First-principles data

* hexagonal Al3RuLa3Ge2 (space group P-62m): r2SCAN meta-GGA plasma frequency 2.47 eV, rms Fermi velocity 3.35 ×10⁵ m/s, resistivity times mean free path 28.7 ×10⁻¹⁶ Ω m², lowest plasma frequency 2.28 eV, highest plasma frequency 2.81 eV, resistivity times mean free path along best axis 20.1 ×10⁻¹⁶ Ω m²
* tetragonal Ir3MoZr4 (space group I4/mmm): r2SCAN meta-GGA shear modulus 75.5 GPa, Young's modulus 201 GPa, Poisson ratio 0.33, density 12.1 g/cm³, hydrostatic bulk modulus 197 GPa, universal anisotropy index 0.14
* tetragonal CuPdNb2 (space group P4/mmm): r2SCAN meta-GGA resistivity times mean free path along worst axis 12.5 ×10⁻¹⁶ Ω m²
* monoclinic MoCsF5 (space group C2/c): HSE06 hybrid DFT theoretical least direct gap 2.79 eV
* monoclinic Y6P3SeS2 (space group C2/m): r2SCAN meta-GGA states at the Fermi level per eV per atom of its element (Y 4d) 0.53, states at the Fermi level per eV per atom of its element (P 3p) 0.070, states at the Fermi level per eV per atom of its element (Se 4p) 0.080, states at the Fermi level per eV per atom of its element (S 3p) 0.072
* tetragonal Sn4RhFe (space group I422): r2SCAN meta-GGA nearest neighbours (Fe–Rh) 2.73 Å, nearest neighbours (Rh–Sn) 2.82 Å
* tetragonal PtMn2Zr3 (space group P4/mmm): r2SCAN meta-GGA electrons per atom (filled shells, Zr 4d) 3.2, band centre from the Fermi level (filled shells, Zr 4d) -2.17 eV, electrons per atom (filled shells, Mn 3d) 5.6, band centre from the Fermi level (filled shells, Mn 3d) -2.61 eV, electrons per atom (filled shells, Pt 5d) 8.9, band centre from the Fermi level (filled shells, Pt 5d) -4.11 eV
* monoclinic FeCdKCl5 (space group C2/c): r²SCAN+U+rVV10 magnetic moment 0.00 μB/atom
* tetragonal Al2Ca3 (space group P42/mnm): r2SCAN meta-GGA mean Bader basin volume (Ca) 19.1 Å³, mean Bader basin volume (Al) 43.5 Å³
* tetragonal MnCa2F6 (space group P42/mnm): r²SCAN+U magnetisation 0.43 T
* KLiNbBr6 (space group C2/c): r²SCAN+rVV10 mean spins with what they induce (Nb) 1 μB
* trigonal TmErO2S (space group P3m1): r2SCAN meta-GGA electron density of states mass 1.1 m_e, effective density of conduction states at 300 K 2.7e+19 per cm³, distance to the next conduction band 2.31 eV, hole mass 1.0 m_e, hole density of states mass 2.9 m_e, effective density of valence states at 300 K 1.2e+20 per cm³
* monoclinic SnCrO4 (space group P21/c): r²SCAN+U shear modulus 107 GPa, Young's modulus 278 GPa, Poisson ratio 0.29, density 6.04 g/cm³, hydrostatic bulk modulus 220 GPa, universal anisotropy index 1.4
* monoclinic Ga3CuSc3 (space group C2/m): r2SCAN meta-GGA interband ε2 (0.5 eV) 49, interband ε2 (0.75 eV) 52, interband ε2 (1 eV) 40, interband ε2 (1.25 eV) 29, interband ε2 (1.5 eV) 23, interband ε2 (2 eV) 14
* rhombohedral TbLiSe2 (space group R-3m): r2SCAN meta-GGA electron effective mass 0.44 m_e
* Zr4NiPt (space group I422): r2SCAN meta-GGA shear modulus 19.3 GPa, Young's modulus 55.3 GPa, Poisson ratio 0.43, density 8.85 g/cm³, hydrostatic bulk modulus 135 GPa, universal anisotropy index 4.4
* Hf2FeCoIr2Ga2 (space group P-4m2): r2SCAN meta-GGA log moment slope with log volume 6.33, hydrostatic bulk modulus 157 GPa
* orthorhombic AuNi2Fe (space group Pmmm): r2SCAN meta-GGA field gradient Vzz (Fe) -2.28 ×10²¹ V/m², field gradient's asymmetry (Fe) 0.63, field gradient Vzz (Ni) 1.76 ×10²¹ V/m², field gradient's asymmetry (Ni) 0.38, quadrupole coupling size (Ni) 6.88 MHz, highest NQR line (Ni) 3.52 MHz
* hexagonal Sr3Ba3Sb2As4 (space group P-62m): r²SCAN+rVV10 electron density of states mass 0.51 m_e, effective density of conduction states at 300 K 9.1e+18 per cm³, distance to the next conduction band 0.16 eV, hole mass 0.72 m_e, hole density of states mass 1.1 m_e, effective density of valence states at 300 K 3e+19 per cm³
* monoclinic GaHg2Br (space group P21/m): r²SCAN+rVV10 electrons per atom (filled shells, Hg 5d) 10, band centre from the Fermi level (filled shells, Hg 5d) -7.14 eV, electrons per atom (filled shells, Ga 4s) 1.9, band centre from the Fermi level (filled shells, Ga 4s) -4.76 eV, electrons per atom (filled shells, Ga 4p) 1.3, electrons per atom (filled shells, Br 4p) 5.3
* rhombohedral Pu3UTl3Te8 (space group R-3m): r²SCAN+rVV10 mean Bader charge (Tl) 0.50 e, mean Bader charge (U) 1.75 e, mean Bader charge (Pu) 1.57 e, mean Bader charge (Te) -1.00 e
* SrPuIrO6 (space group P-31c): r²SCAN+U magnetic moment 0.00 μB/atom
* monoclinic NaAuI4O12 (space group P21/c): r²SCAN shifted to the HSE06 gap refractive index at long wavelengths 2.08, electronic permittivity 4.32, refractive index at 589 nm 2.15, birefringence at long wavelengths 0.338, birefringence at 589 nm 0.388, Abbe number 20
* tetragonal V2GdPrO8 (space group I-4m2): r2SCAN meta-GGA electron mass (in the ab plane) 1.3 m_e, electron mass (along c) 0.96 m_e